Calculated properties

2H-MoS2 (P63/mmc) with Ru on 4.17% of the Mo sites (7.7×10²⁰ cm⁻³), bulk layered crystal, periodic array of neutral dopants, at the undoped r2SCAN+rVV10 lattice, site symmetry mm2, no spin-orbit coupling; LAK on r2SCAN+rVV10 geometries (remark: not checked against measurements; another form is close in energy, and other methods may prefer it; the valence band edge is ill-defined); calculated mean position of the second-lowest impurity band in the band gap with respect to the valence band top: 0.91 eV; calculated minimum energy of the second-lowest defect band within the gap, measured from the valence-band edge: 0.76 eV; calculated upper edge of the second-lowest in-gap impurity band relative to the VBM: 0.99 eV; filling of the second-lowest dopant-induced band in the gap: 0.0 %; share on Ru of the second-lowest impurity band in the gap: 25 %; Ru neighbor projection of the second-lowest in-gap impurity band: 13 %
hexagonal GaN (P63mc) with Sb substituting for 2.78% of the N atoms (1.2×10²¹ cm⁻³), periodic dopants in charge state q = 0, undoped lattice parameters from r2SCAN, w/o SOC; TASK on r2SCAN geometries (remark: not checked against measurements); calculated mean position of the second-lowest impurity band in the band gap with respect to the valence band top: 1.16 eV; calculated minimum energy of the second-lowest defect band within the gap, measured from the valence-band edge: 1.02 eV; calculated upper edge of the second-lowest in-gap impurity band relative to the VBM: 1.36 eV; filling of the second-lowest dopant-induced band in the gap: 100 %; share on Sb of the second-lowest impurity band in the gap: 37 %; Sb neighbor projection of the second-lowest in-gap impurity band: 17 %